{"compound": "ordered Zr0.25Ti0.75Si", "space_group": "#6", "method": "DFT-r2SCAN", "D(E) averaged from about 0.4 eV below to about 0.4 eV above EF [states/eV per atom]": 0.361}
{"compound": "Ti2CN", "space_group": "#38", "method": "DFT (LDA)", "D(E) averaged from about 0.4 eV below to about 0.4 eV above EF [states/eV per atom]": 0.304}
{"compound": "δ-tungsten mononitride", "system": "vanadium dopant on a tungsten site, sublattice concentration 1/18", "method": "DFT-r2SCAN", "D(E) averaged from about 0.4 eV below to about 0.4 eV above EF [states/eV per atom]": 0.503}
{"compound": "ZrTa3C4", "space_group": "#221", "method": "DFT (LDA)", "D(E) averaged from about 0.4 eV below to about 0.4 eV above EF [states/eV per atom]": 0.302}